We ran r²SCAN-D4//ωB97X-D3(BJ) on gaseous HfClBr2⁻ (singlet, anion of: dibromochlorohafnium) and found that its electronic energy of the triplet state with respect to the singlet state is 0.16 eV.

When an O atom (of a hydroxyl; neighbours Ga at 1.93 Å (which has 3 O), In at 2.09 Å (5 O), In at 2.62 Å (6 O); H at 1.012 Å; 1.01 Å from the defect) at interstitial H (charge -1; as a hydroxyl; nearest metals Ga at 2.5 Å, In at 2.6 Å, In at 2.8 Å, In at 2.8 Å and In at 3.1 Å) in a-InGaZnO4 at a low density of 5.24 g/cm³ is calculated with r²SCAN (remark: not checked against measurements; a learned potential made the glass; metals trap two of the electrons, and in HSE06 such forms are almost never as stable as charge +1; without the cell's charged background, about 0.2 eV higher per unit of positive charge; with the core hole its sign may differ), the O 1s BE shift (initial state only) vs. mean O BE of the defect-free film is 0.66 eV and the initial-state ΔBE(O 1s) vs. the same atom without the defect is 0.13 eV.

When CH2NCH* dissociation into CH2N* and CH* on the Al-terminated θ-CuAl2(001) surface is calculated with harmonic transition-state theory on RPBE//rev-vdW-DF2, the log10 of the rate constant of the forward reaction in s⁻¹ at 200 °C is -2.4, the log10 of the rate constant of the forward reaction in s⁻¹ at 300 °C is 0.3, the log10 of the rate constant of the forward reaction in s⁻¹ at 400 °C is 2.2 and the log10 kb (s⁻¹ per site, unit coverages) at 300 °C is -6.5.

When interstitial Zr in monoclinic ZrO2 (P21/c) (charge -1, spin 1/2, about C1 symmetry, nucleus: O with 4 Zr at 2.10 to 2.30 Å, 2.21 Å from the atom with the most spin) is calculated with r²SCAN on HSE06 geometries (remark: in a test radical the isotropic part was over 25% off the all-electron value), the a_iso(¹⁷O) is -14.9 MHz and the electron–nuclear dipolar coupling constant T for ¹⁷O (A∥ = A_iso + 2T) is -3.92 MHz.